Calculated properties

According to r2SCAN meta-GGA, tetragonal Cu2 Sc3 [P4/mmm, tetragonal] has a magnetic moment of 0.00 μB per atom.